First-principles data

## Fe3Co2B3 (space group I-42m), (001) surface
r²SCAN results
E_vac − E_F: 4.9 eV

## (101̄2)-oriented hexagonal ReW₃Zr₂ surface (space group P6₃/mmc)
r²SCAN results
E_vac − E_F: 3.8 eV